Computed values

formula & case & theory & remark & result \\
\hline
α-cristobalite SiO$_2$(101) surface with 4.9 single silanol groups/nm² & reaction O-GaMe2* + O → O-GaMe(CH2)* + OH (hydrogen abstraction by a radical; following O-H* + GaMe3 → O-GaMe2* + CH4; the grafted Ga is bonded to one O and one OH of the surface), 1.63 nm² supercell & transition-state theory on HSE06-D3(BJ)//r²SCAN+rVV10 & not checked against measurements & log10 of the reaction rate per free site (s⁻¹) from the gas phase at 1 Torr and 300 °C 4.9; log10 of the reaction rate per free site (s⁻¹) from the gas phase at 1 Torr and 400 °C 4.7 \\
Si(100)-2×1 with the dangling bond of every dimer atom saturated by one F & etch step (*O)(*Si)(*SiF)SiF + HF(g) → (*Si)(*SiF)SiF2···*OH (HF adding across the Si-O back bond; O inserted in one of its back bonds), 1.18 nm² surface cell & transition-state theory on r²SCAN+rVV10 & this method missed its lab check on barriers & log10 of the reaction rate per free site in s⁻¹ from the gas phase at 1 Torr and 25 °C -8.5; log10 of the reaction rate per free site in s⁻¹ from the gas phase at 1 Torr and 250 °C -3.8; log10 of the reaction rate per free site in s⁻¹ from the gas phase at 1 Torr and 600 °C -1.1; log10 k (k in s⁻¹, reaction from the adsorbed state, 25 °C) -6.1; log10 k (k in s⁻¹, reaction from the adsorbed state, 250 °C) 1.6; log10 k (k in s⁻¹, reaction from the adsorbed state, 600 °C) 5.6 \\
H-covered Ge(001)-2×1 & reaction BCl3(g) + H* → BCl2* + HCl(g) (exchange with a surface group; the two bonds swap partners) at a surface Ge atom, 2.56 nm² cell & transition-state theory on r²SCAN+rVV10 & not checked against measurements & log10 of the reaction rate per free site in s⁻¹ from the gas at 1 Torr and 300 °C -7.3; log10 of the reaction rate per free site in s⁻¹ from the gas at 1 Torr and 400 °C -5.8; log10 of the reaction rate per free site in s⁻¹ from the gas at 1 Torr and 500 °C -4.7; log10 of the surface reaction rate constant in s⁻¹, starting from the adsorbed state, at 300 °C 1.7; log10 of the surface reaction rate constant in s⁻¹, starting from the adsorbed state, at 400 °C 3.5; log10 of the surface reaction rate constant in s⁻¹, starting from the adsorbed state, at 500 °C 4.7 \\
uncovered monoclinic ZrO$_2$ (001) & etch step *Zr + *OH + HF(g) → *Zr-F + H2O(g) (HF turning OH into H2O; once the site has reacted with 1 HF), 1.07 nm² surface cell & transition-state theory on rev-vdW-DF2//r²SCAN+rVV10 & not checked against measurements; a barrierless path may exist; a lower path may exist; the products lie above the transition state; the surface is metastable, as it has a lower form & log10 of the reaction rate per free site (s⁻¹) from the gas at 1 Torr and 250 °C 4.2; log10 of the reaction rate per free site (s⁻¹) from the gas at 1 Torr and 600 °C 3.6; log10 of the surface reaction rate constant in s⁻¹ at 25 °C, from the adsorbed state 4.1; log10 of the surface reaction rate constant in s⁻¹ at 250 °C, from the adsorbed state 7.8; log10 of the surface reaction rate constant in s⁻¹ at 600 °C, from the adsorbed state 9.9 \\
H-covered AlN(000-1) & reaction Ga(CH3)3(g) + H* → Ga(CH3)2* + CH4(g) (exchange with a surface group; the molecule's C atom bonds to the surface group's H atom, and the rest of the molecule stays on the surface) at a surface N atom, H on three top atoms in four, 1.00 nm² cell & transition-state theory on rev-vdW-DF2//r²SCAN+rVV10 & not checked against measurements & log10 of the reaction rate per free site in s⁻¹ from the gas at 1 Torr and 1100 °C 0.6; log10 of the reaction rate per free site in s⁻¹ from the gas at 1 Torr and 1350 °C 0.6; log10 of the reaction rate per free site in s⁻¹ from the gas at 1 Torr and 1600 °C 0.6; log10 of the surface reaction rate constant in s⁻¹, starting from the adsorbed state, at 1100 °C 9.4; log10 of the surface reaction rate constant in s⁻¹, starting from the adsorbed state, at 1350 °C 10.1; log10 of the surface reaction rate constant in s⁻¹, starting from the adsorbed state, at 1600 °C 10.7 \\
β-Si$_3$N$_4$ (0001) surface with NH$_2$ and NH densities of 6.0 and 6.0 nm⁻², respectively & reaction N-HfCl(NH2)2* + NH3 → N-Hf(NH2)3* + HCl (co-reactant's ligand exchange; following N-H* + HfCl4 → N-HfCl3* + HCl and then N-HfCl3* + NH3 → N-HfCl2(NH2)* + HCl and then N-HfCl2(NH2)* + NH3 → N-HfCl(NH2)2* + HCl; the grafted Hf is bonded to one N and three NH2 of the surface), 1.50 nm² surface cell & transition-state theory on r²SCAN+rVV10 & this method missed its lab check on barriers; the products lie above the transition state & log10 of the reaction rate per free site in s⁻¹ from the gas at 1 Torr and 100 °C -3.8; log10 of the reaction rate per free site in s⁻¹ from the gas at 1 Torr and 200 °C -2.5; log10 of the reaction rate per free site in s⁻¹ from the gas at 1 Torr and 300 °C -1.7; log10 of the reaction rate per free site in s⁻¹ from the gas at 1 Torr and 400 °C -1.0; log10 of the surface reaction rate constant in s⁻¹, starting from the adsorbed state, at 100 °C 0.3; log10 of the surface reaction rate constant in s⁻¹, starting from the adsorbed state, at 200 °C 2.7 \\
monolayer MoS2, with one top S in 16 missing & etch step HCl(g) → Cl (on 1 Mo) + H (on 2 Mo) (HCl splitting its H-Cl bond, starting over Mo and S), 1.40 nm² surface cell & transition-state theory on rev-vdW-DF2//r²SCAN+rVV10 & not checked against measurements & log10 of the reaction rate per free site (s⁻¹) from the gas at 1 Torr and 25 °C -3.0; log10 of the reaction rate per free site (s⁻¹) from the gas at 1 Torr and 250 °C -0.4; log10 of the reaction rate per free site (s⁻¹) from the gas at 1 Torr and 600 °C 1.1; log10 of the surface reaction rate constant in s⁻¹ at 25 °C, from the adsorbed state 2.6; log10 of the surface reaction rate constant in s⁻¹ at 250 °C, from the adsorbed state 6.5 \\
GaN (0001) growth surface, 2×2, with N adatoms and H surface coverage & reaction CH3(g) + H* → CH4(g) (abstraction by a radical) at a surface N adatom, 1.05 nm² surface cell & transition-state theory on r²SCAN+rVV10 & this method missed its lab check on barriers; a higher saddle may lie on the way; the barrier may be largely the molecule's release from another site & log10 of the reaction rate per free site in s⁻¹ from the gas at 1 Torr and 700 °C 2.1; log10 of the reaction rate per free site in s⁻¹ from the gas at 1 Torr and 900 °C 2.5; log10 of the reaction rate per free site in s⁻¹ from the gas at 1 Torr and 1100 °C 2.8 \\
bare Si(001)-2×1 capped with three atomic layers of Ge & reaction SiH3CH3(g) → SiH2CH3* + H* (dissociative adsorption) at the two atoms of one dimer (bare Ge and bare Ge), 2.36 nm² surface cell & transition-state theory on HSE06-D3(BJ)//r²SCAN+rVV10 & r2SCAN+rVV10 missed its lab check on barriers & log10 of the reaction rate per free site in s⁻¹ from the gas at 1 Torr and 400 °C 1.7; log10 of the reaction rate per free site in s⁻¹ from the gas at 1 Torr and 600 °C 2.0; log10 of the reaction rate per free site in s⁻¹ from the gas at 1 Torr and 800 °C 2.2; log10 of the reaction rate per free site in s⁻¹ from the gas at 1 Torr and 1000 °C 2.3; log10 of the surface reaction rate constant in s⁻¹, starting from the adsorbed state, at 400 °C 7.9; log10 of the surface reaction rate constant in s⁻¹, starting from the adsorbed state, at 600 °C 9.0 \\
bare AlAs(110) & reaction PH3(g) → PH2* + H* (dissociative adsorption; PH2 goes to the Al atom and H to the As atom) at two bonded surface atoms (bare Al and bare As), 1.36 nm² surface cell & transition-state theory on r²SCAN+rVV10 & this method missed its lab check on barriers & log10 of the reaction rate per free site in s⁻¹ from the gas at 1 Torr and 400 °C -0.4; log10 of the reaction rate per free site in s⁻¹ from the gas at 1 Torr and 550 °C 0.2; log10 of the reaction rate per free site in s⁻¹ from the gas at 1 Torr and 700 °C 0.7; log10 of the surface reaction rate constant in s⁻¹, starting from the adsorbed state, at 400 °C 2.8; log10 of the surface reaction rate constant in s⁻¹, starting from the adsorbed state, at 550 °C 4.6; log10 of the surface reaction rate constant in s⁻¹, starting from the adsorbed state, at 700 °C 5.8 \\
bare amorphous HfO2 & etch step *Hf + *OH + HF(g) → *Hf-F + H2O(g) (HF turning OH into H2O; once the site has reacted with 1 HF), 1.19 nm² cell & transition-state theory on ωB97M-V//r²SCAN+rVV10 & not checked against measurements; one patch of a glass that a learned potential made; the products lie above the transition state & log10 of the reaction rate per free site (s⁻¹) from the gas at 1 Torr and 250 °C 4.7; log10 of the reaction rate per free site (s⁻¹) from the gas at 1 Torr and 600 °C 3.9; log10 of the surface reaction rate constant in s⁻¹ at 25 °C, from the adsorbed state 8.6; log10 of the surface reaction rate constant in s⁻¹ at 250 °C, from the adsorbed state 10.2; log10 of the surface reaction rate constant in s⁻¹ at 600 °C, from the adsorbed state 11.1 \\
bare wurtzite ZnO(10-10) & etch step CH3F(g) → CH3 (on 1 O) + F (on 2 Zn) (CH3F breaking its C-F bond), 1.34 nm² cell & transition-state theory on r²SCAN+rVV10 & not checked against measurements & log10 of the reaction rate per free site in s⁻¹ from the gas phase at 1 Torr and 250 °C -8.8; log10 of the reaction rate per free site in s⁻¹ from the gas phase at 1 Torr and 600 °C -4.0; log10 k (k in s⁻¹, reaction from the adsorbed state, 25 °C) -17.6; log10 k (k in s⁻¹, reaction from the adsorbed state, 250 °C) -4.8; log10 k (k in s⁻¹, reaction from the adsorbed state, 600 °C) 2.0 \\
uncovered monoclinic WO$_3$ (001) & etch step HF(g) → F (on 1 W) + H (on 1 O) (HF splitting its H-F bond, starting over W and O), 1.08 nm² surface cell & transition-state theory on ωB97M-V//r²SCAN+rVV10 & not checked against measurements & log10 of the reaction rate per free site (s⁻¹) from the gas at 1 Torr and 250 °C 3.9; log10 of the reaction rate per free site (s⁻¹) from the gas at 1 Torr and 600 °C 3.3; log10 of the surface reaction rate constant in s⁻¹ at 25 °C, from the adsorbed state 4.2; log10 of the surface reaction rate constant in s⁻¹ at 250 °C, from the adsorbed state 7.9; log10 of the surface reaction rate constant in s⁻¹ at 600 °C, from the adsorbed state 9.9 \\
fluorinated α-Al$_2$O$_3$ (0001) surface with an F coverage of 15.3 nm⁻² & ligand transfer F* + AlCl(CH3)2 → Cl* + AlF(CH3)2, which hands Cl to a top Al atom (originally bonded to 3 O and 3 F; already with 1 Cl in place of as many F), 1.37 nm² surface cell & transition-state theory on RPBE//r²SCAN+rVV10 & r2SCAN+rVV10 missed its lab check on barriers; a lower path may exist; a surface atom is also pulled from its site; the products lie above the transition state & log10 of the reaction rate per free site (s⁻¹) from the gas at 1 Torr and 150 °C -25.7; log10 of the reaction rate per free site (s⁻¹) from the gas at 1 Torr and 250 °C -20.8; log10 of the reaction rate per free site (s⁻¹) from the gas at 1 Torr and 350 °C -17.5 \\
clean GaAs(111)B-(2×2) surface & reaction Al(CH3)3(g) → Al(CH3)2* + CH3* (dissociative adsorption) at two atoms of one trimer (bare As and bare As), 1.66 nm² surface cell & transition-state theory on rev-vdW-DF2//r²SCAN+rVV10 & r2SCAN+rVV10 missed its lab check on barriers & log10 of the reaction rate per free site in s⁻¹ from the gas at 1 Torr and 400 °C -6.7; log10 of the reaction rate per free site in s⁻¹ from the gas at 1 Torr and 550 °C -5.4; log10 of the reaction rate per free site in s⁻¹ from the gas at 1 Torr and 700 °C -4.4; log10 of the surface reaction rate constant in s⁻¹, starting from the adsorbed state, at 400 °C 1.6; log10 of the surface reaction rate constant in s⁻¹, starting from the adsorbed state, at 550 °C 3.5; log10 of the surface reaction rate constant in s⁻¹, starting from the adsorbed state, at 700 °C 4.9 \\
H-covered 4H-SiC(000-1) with bilayer steps & reaction CH4(g) + H* → CH3* + H2(g) (exchange with a surface group; the two bonds swap partners) at a surface Si atom at a step's edge, 2.62 nm² cell & transition-state theory on HSE06-D3(BJ)//r²SCAN+rVV10 & not checked against measurements & log10 of the reaction rate per free site in s⁻¹ from the gas at 1 Torr and 1100 °C -8.6; log10 of the reaction rate per free site in s⁻¹ from the gas at 1 Torr and 1350 °C -6.6; log10 of the reaction rate per free site in s⁻¹ from the gas at 1 Torr and 1600 °C -5.1 \\